Simulation summary

compound & symmetry & functional & density of states N(E) averaged over approximately E$_{F}$ ± 0.2 eV [states/eV per atom] \\
\hline
tetragonal Rh$_{4}$AuMg$_{3}$ & #123 & DFT-r2SCAN & 0.980 \\